Within sX-LDA, Ga₆NP₄As [P3m1, no. 156] (pressurized to 5 GPa) is found to have a calculated band gap of 0.00 eV.
Within GGA-PBEsol, MnAlBSnO₆ [R3, no. 146] (lattice parameters set to HgAlBSnO₆ values) (remark: doubtful: a control may not isolate what it is meant to, or may not be quite as described) is found to have a calculated band gap of 0.84 eV.
C₇H₉NO₂S [P1, no. 1] (pressurized to 2 GPa) was studied in HSE06+D3, where its calculated band gap equals 4.97 eV.
Within GGA-PBEsol, IrCoCu₂Al₆ [P-3m1, no. 164] (P-3m1 ordering, 33% unlike pairs) is found to have a calculated band gap of 0.00 eV.
Within HSE, PbS₂ [I4/mcm, no. 140] is found to have a calculated band gap of 0.56 eV.
Within TASK, C4O2Te4 [P21/c] is found to have a calculated band gap of 2.44 eV.
scheelite-type YVO₄ (pressurized to 3 GPa) was studied in r2SCAN0, where its calculated band gap equals 5.56 eV. Experiment gives YVO4 (I41/amd) at ambient pressure a band gap of 3.5 eV (host of activated phosphor).
Within HSE, KTlI₂ [R-3m, no. 166] (pressurized to 8 GPa) is found to have a calculated band gap of 3.11 eV.
In₂B₂P₃Sb [R3m, no. 160] was studied in HSE (remark: doubtful), where its calculated band gap equals 0.40 eV.
Within GGA-PBEsol, V5MnOs4 [P4/mmm] (on the lattice of V5MnFe4) is found to have a calculated band gap of 0.00 eV.
Nb₅Si₃ [I4/mcm, no. 140] ((110)-plane biaxial strain: -2.4%) was studied in HSE, where its calculated band gap equals 0.00 eV. In experiments on unstrained Nb5Si3 (I4/mcm), the band gap is 0 eV (metallic, no gap).
C₂H₂N₆O₄ [P2₁/c, no. 14] was studied in LDA, where its calculated band gap equals 2.87 eV.
Within DD-r2SCANH, HgN₄H₈Cl₂ [C2/m, no. 12] (lattice parameters set to ZnN₄H₈Cl₂ values) is found to have a calculated band gap of 5.70 eV.
cubic perovskite CsPbCl₃ ((001)-plane biaxial strain: -0.5%) was studied in GLLB-SC, where its calculated band gap equals 3.45 eV.
Within HISS, Ba₃NiRu₂Ir₃As₆ [F222, no. 22] ((100)-plane biaxial strain: -1.2%) is found to have a calculated band gap of 0.00 eV.
Re₂MoTe₆ [C2/m, no. 12] was studied in SCAN, where its calculated band gap equals 0.00 eV.
Al5PAs3Sb [Imm2] (Imm2 order with 20% unlike pairs) was studied in DD-RSH-CAM, where its calculated band gap equals 1.78 eV.
SnCdO₂ [P2₁/m, no. 11] was studied in r2SCAN+D3(BJ), where its calculated band gap equals 0.74 eV.
ordered FeS₀.₂₅Te₀.₇₅ [P4mm, no. 99] ((001)-plane biaxial strain: +3%) was studied in PBEsol+DMFT, where its calculated band gap equals 0.00 eV.
TiAgPtAl [I-4m2, no. 119] was studied in LDA, where its calculated band gap equals 0.00 eV.
U₂BiN₂ [I4/mmm, no. 139] (under biaxial strain of +2.4% in the (001) plane, other dimensions fixed) was studied in WC, where its calculated band gap equals 0.00 eV.
tetragonal spinel ZnV₂O₄ (under biaxial strain of +3% in the (100) plane, other dimensions fixed) was studied in GGA-PBEsol, where its calculated band gap equals 0.00 eV.
Within GGA-PBEsol, Cu₂In₂Te₃S [C2, no. 5] (remark: doubtful: the gap is so narrow that the bands may be crossed or inverted) is found to have a calculated band gap of 0.10 eV.
TaMoN₂ [P-3m1, no. 164] was studied in GGA-PBEsol, where its calculated band gap equals 0.00 eV.
Within HSE, NaMoGa₂F₆ [Fm-3m, no. 225] is found to have a calculated band gap of 2.39 eV.
Cd₅Cu [P4/mmm, no. 123] was studied in WC, where its calculated band gap equals 0.00 eV.
Within PBEsol+D3, ordered GaSb₀.₅As₀.₅ [Ima2, no. 46] (remark: doubtful: a label or description may not fit the structure that was computed) is found to have a calculated band gap of 0.00 eV. In experiments on GaSb0.5As0.5 (alloy, F-43m), the band gap is 0.81 eV.
Within GGA-PBEsol, MgBe₃Se₄ [P-43m, no. 215] is found to have a calculated band gap of 2.59 eV.
Cd₂Be₄Se₃Te₃ [P3m1, no. 156] ((0001)-plane biaxial strain: +2.4%) was studied in CAM-B3LYP, where its calculated band gap equals 4.10 eV.
HfSSe [P6₃mc, no. 186] was studied in HSE, where its calculated band gap equals 1.49 eV.
Within HSE, YRu [Pm-3m, no. 221] is found to have a calculated band gap of 0.00 eV.
Within LDA, Tl₂SeCl₄Br₂ [I4/mmm, no. 139] (under biaxial strain of +3% in the (001) plane, other dimensions fixed) is found to have a calculated band gap of 2.24 eV.